formula, case, theory, shortest bond from adsorbate S to surface Cu [Å]
Me2S adsorbed on bare Cu(111), "intact molecule, surface coverage 1.14 nm^-2", r2SCAN+rVV10, 2.30